Within PBEsol + Boltzmann transport with a constant mean free path, LaAlSi2 (P-3m1, no. 164) (r2SCAN structure) (remark: not checked against measurements) is found to have a relative resistivity change in a transverse magnetic field (orbital effect, averaged over three axes, B times mean free path of 100 T nm) of 2.6 %, a relative resistivity change in a transverse magnetic field (orbital effect, averaged over three axes, B times mean free path of 1000 T nm) of 81 %, a longitudinal Lorentz-force magnetoresistance Δρ/ρ0 (three-axis mean, B × mean free path = 100 T nm) of 2.0 % and a longitudinal Lorentz-force magnetoresistance Δρ/ρ0 (three-axis mean, B × mean free path = 1000 T nm) of 34 %.
CaAg2Ge2 (I4/mmm, no. 139) (r2SCAN structure) was studied in LAK + Boltzmann transport with a constant mean free path (remark: not checked against measurements), where its relative resistivity change in a transverse magnetic field (orbital effect, averaged over three axes, B times mean free path of 100 T nm) equals 0.65 %, its relative resistivity change in a transverse magnetic field (orbital effect, averaged over three axes, B times mean free path of 1000 T nm) equals 22 %, its longitudinal Lorentz-force magnetoresistance Δρ/ρ0 (three-axis mean, B × mean free path = 100 T nm) equals 0.29 % and its longitudinal Lorentz-force magnetoresistance Δρ/ρ0 (three-axis mean, B × mean free path = 1000 T nm) equals 12 %.
Within PBEsol + Boltzmann transport with a constant mean free path, Ba3Sn5 (Cmcm, no. 63) (r2SCAN structure, axes b < a < c) (remark: not checked against measurements) is found to have a relative resistivity change in a transverse magnetic field (orbital effect, averaged over three axes, B times mean free path of 100 T nm) of 3.2 %, a relative resistivity change in a transverse magnetic field (orbital effect, averaged over three axes, B times mean free path of 1000 T nm) of 77 %, a longitudinal Lorentz-force magnetoresistance Δρ/ρ0 (three-axis mean, B × mean free path = 100 T nm) of 2.0 % and a longitudinal Lorentz-force magnetoresistance Δρ/ρ0 (three-axis mean, B × mean free path = 1000 T nm) of 30 %.
LuNiSn (Pnma, no. 62) (r2SCAN structure, axes b < a < c) was studied in r2SCAN + Boltzmann transport with a constant mean free path (remark: not checked against measurements), where its relative resistivity change in a transverse magnetic field (orbital effect, averaged over three axes, B times mean free path of 100 T nm) equals 2.3 %, its relative resistivity change in a transverse magnetic field (orbital effect, averaged over three axes, B times mean free path of 1000 T nm) equals 45 %, its longitudinal Lorentz-force magnetoresistance Δρ/ρ0 (three-axis mean, B × mean free path = 100 T nm) equals 1.4 % and its longitudinal Lorentz-force magnetoresistance Δρ/ρ0 (three-axis mean, B × mean free path = 1000 T nm) equals 25 %.
V2CAs MAX phase (r2SCAN structure) was studied in r2SCAN + Boltzmann transport with a constant mean free path (remark: not checked against measurements), where its relative resistivity change in a transverse magnetic field (orbital effect, averaged over three axes, B times mean free path of 100 T nm) equals 0.70 %, its relative resistivity change in a transverse magnetic field (orbital effect, averaged over three axes, B times mean free path of 1000 T nm) equals 25 %, its longitudinal Lorentz-force magnetoresistance Δρ/ρ0 (three-axis mean, B × mean free path = 100 T nm) equals 0.33 % and its longitudinal Lorentz-force magnetoresistance Δρ/ρ0 (three-axis mean, B × mean free path = 1000 T nm) equals 11 %.
Li13Sn5 (P-3m1, no. 164) (r2SCAN structure) was studied in r2SCAN + Boltzmann transport with a constant mean free path (remark: not checked against measurements), where its relative resistivity change in a transverse magnetic field (orbital effect, averaged over three axes, B times mean free path of 100 T nm) equals 1.7 %, its relative resistivity change in a transverse magnetic field (orbital effect, averaged over three axes, B times mean free path of 1000 T nm) equals 59 %, its longitudinal Lorentz-force magnetoresistance Δρ/ρ0 (three-axis mean, B × mean free path = 100 T nm) equals 1.2 % and its longitudinal Lorentz-force magnetoresistance Δρ/ρ0 (three-axis mean, B × mean free path = 1000 T nm) equals 25 %.
Within LAK + Boltzmann transport with a constant mean free path, YNiSi3 (Cmmm, no. 65) (r2SCAN structure, axes a < c < b) (remark: not checked against measurements) is found to have a relative resistivity change in a transverse magnetic field (orbital effect, averaged over three axes, B times mean free path of 100 T nm) of 2.3 %, a relative resistivity change in a transverse magnetic field (orbital effect, averaged over three axes, B times mean free path of 1000 T nm) of 58 %, a longitudinal Lorentz-force magnetoresistance Δρ/ρ0 (three-axis mean, B × mean free path = 100 T nm) of 0.96 % and a longitudinal Lorentz-force magnetoresistance Δρ/ρ0 (three-axis mean, B × mean free path = 1000 T nm) of 19 %.
SrAg4Sb2 (R-3m) (r2SCAN structure) was studied in r2SCAN + Boltzmann transport with a constant mean free path (remark: not checked against measurements), where its relative resistivity change in a transverse magnetic field (orbital effect, averaged over three axes, B times mean free path of 100 T nm) equals 1.5 %, its relative resistivity change in a transverse magnetic field (orbital effect, averaged over three axes, B times mean free path of 1000 T nm) equals 64 %, its longitudinal Lorentz-force magnetoresistance Δρ/ρ0 (three-axis mean, B × mean free path = 100 T nm) equals 0.54 % and its longitudinal Lorentz-force magnetoresistance Δρ/ρ0 (three-axis mean, B × mean free path = 1000 T nm) equals 17 %.
Within PBEsol + Boltzmann transport with a constant mean free path, Sc3Rh5B2 (P4/mbm, no. 127) (r2SCAN structure) (remark: not checked against measurements) is found to have a relative resistivity change in a transverse magnetic field (orbital effect, averaged over three axes, B times mean free path of 100 T nm) of 3.2 %, a relative resistivity change in a transverse magnetic field (orbital effect, averaged over three axes, B times mean free path of 1000 T nm) of 64 %, a longitudinal Lorentz-force magnetoresistance Δρ/ρ0 (three-axis mean, B × mean free path = 100 T nm) of 1.8 % and a longitudinal Lorentz-force magnetoresistance Δρ/ρ0 (three-axis mean, B × mean free path = 1000 T nm) of 32 %.
Within LAK + Boltzmann transport with a constant mean free path, LiSnS2 (R-3m, no. 166) (r2SCAN structure) (remark: not checked against measurements; the lattice has imaginary phonons at 295 K in one or more functionals) is found to have a relative resistivity change in a transverse magnetic field (orbital effect, averaged over three axes, B times mean free path of 100 T nm) of 0.25 %, a relative resistivity change in a transverse magnetic field (orbital effect, averaged over three axes, B times mean free path of 1000 T nm) of 17 %, a longitudinal Lorentz-force magnetoresistance Δρ/ρ0 (three-axis mean, B × mean free path = 100 T nm) of 0.20 % and a longitudinal Lorentz-force magnetoresistance Δρ/ρ0 (three-axis mean, B × mean free path = 1000 T nm) of 13 %.
Ba2Pd (Pnma, no. 62) (r2SCAN structure, axes b < a < c) was studied in PBEsol + Boltzmann transport with a constant mean free path (remark: not checked against measurements), where its relative resistivity change in a transverse magnetic field (orbital effect, averaged over three axes, B times mean free path of 100 T nm) equals 3.3 %, its relative resistivity change in a transverse magnetic field (orbital effect, averaged over three axes, B times mean free path of 1000 T nm) equals 74 %, its longitudinal Lorentz-force magnetoresistance Δρ/ρ0 (three-axis mean, B × mean free path = 100 T nm) equals 1.4 % and its longitudinal Lorentz-force magnetoresistance Δρ/ρ0 (three-axis mean, B × mean free path = 1000 T nm) equals 20 %.
Sr3Au2 (R-3) (r2SCAN structure) was studied in r2SCAN + Boltzmann transport with a constant mean free path (remark: not checked against measurements), where its relative resistivity change in a transverse magnetic field (orbital effect, averaged over three axes, B times mean free path of 100 T nm) equals 5.8 %, its relative resistivity change in a transverse magnetic field (orbital effect, averaged over three axes, B times mean free path of 1000 T nm) equals 100 %, its longitudinal Lorentz-force magnetoresistance Δρ/ρ0 (three-axis mean, B × mean free path = 100 T nm) equals 3.4 % and its longitudinal Lorentz-force magnetoresistance Δρ/ρ0 (three-axis mean, B × mean free path = 1000 T nm) equals 46 %.